Y<sub>4</sub>HfIn<sub>5</sub> (P4/mmm, No. 123) by r2SCAN meta-GGA => Hf-site μ<sub>spin</sub> magnitude (incl. SOC) 0.41 μ_B
Sc3Sb (Pmmn) by r2SCAN meta-GGA => Sc-site μ<sub>spin</sub> magnitude (incl. SOC) 0.22 μ_B
YbFeGe (C2/m, No. 12) by r2SCAN meta-GGA => Fe-site μ<sub>spin</sub> magnitude (incl. SOC) 2.77 μ_B
Rb<sub>2</sub>AgPuBr<sub>6</sub> (P2<sub>1</sub>/c, No. 14) by r2SCAN+U => Pu-site μ<sub>spin</sub> magnitude (incl. SOC) 4.65 μ_B, net spin magnetic moment including spin–orbit interaction 4.86 μB per formula unit
LaHfCo6B4 (Pmmm) by r2SCAN meta-GGA => Co-site μ<sub>spin</sub> magnitude (incl. SOC) 0.63 μ_B
PdTeO<sub>4</sub> (Pbcn, No. 60) by r2SCAN meta-GGA => Pd-site μ<sub>spin</sub> magnitude (incl. SOC) 1.17 μ_B
Ni6PtSb (P-6m2) by r2SCAN meta-GGA => Ni-site μ<sub>spin</sub> magnitude (incl. SOC) 0.53 μ_B, Pt-site μ<sub>spin</sub> magnitude (incl. SOC) 0.29 μ_B, net spin magnetic moment including spin–orbit interaction 3.24 μB per formula unit
YVSb<sub>3</sub> (Pbcm, No. 57) by r2SCAN meta-GGA => V-site μ<sub>spin</sub> magnitude (incl. SOC) 2.01 μ_B
PtCrGeO6 (P42nm) by r2SCAN meta-GGA => Cr-site μ<sub>spin</sub> magnitude (incl. SOC) 1.85 μ_B, net spin magnetic moment including spin–orbit interaction 2.01 μB per formula unit
KLiPaSe<sub>3</sub> (Cmcm, No. 63) by r2SCAN+rVV10 => Pa-site μ<sub>spin</sub> magnitude (incl. SOC) 0.90 μ_B
Ba2GaZrTe5 (Cmc21) by r2SCAN+rVV10 => Zr-site μ<sub>spin</sub> magnitude (incl. SOC) 0.26 μ_B
ScHfFeNi (P4mm, No. 99) by r2SCAN meta-GGA => Fe-site μ<sub>spin</sub> magnitude (incl. SOC) 1.13 μ_B, Ni-site μ<sub>spin</sub> magnitude (incl. SOC) 0.19 μ_B
Pu2Ir3Al (R-3m) by r2SCAN meta-GGA => Pu-site μ<sub>spin</sub> magnitude (incl. SOC) 4.20 μ_B
Rb<sub>2</sub>PuHfTe<sub>4</sub> (P2/m, No. 10) by r2SCAN+rVV10 => Pu-site μ<sub>spin</sub> magnitude (incl. SOC) 4.96 μ_B, Hf-site μ<sub>spin</sub> magnitude (incl. SOC) 0.33 μ_B
MnPd<sub>7</sub>Sb<sub>2</sub>Te<sub>2</sub> (I4/mmm, No. 139) by r2SCAN meta-GGA => Mn-site μ<sub>spin</sub> magnitude (incl. SOC) 4.21 μ_B, net spin magnetic moment including spin–orbit interaction 4.41 μB per formula unit
V<sub>2</sub>SiTe<sub>4</sub> (P2<sub>1</sub>/c, No. 14) by r2SCAN+rVV10 => V-site μ<sub>spin</sub> magnitude (incl. SOC) 1.25 μ_B